Pd7Sn8 [P2/m] / DFT (r2SCAN) / avg. distance from Sn to its 5 NNs 2.774 angstrom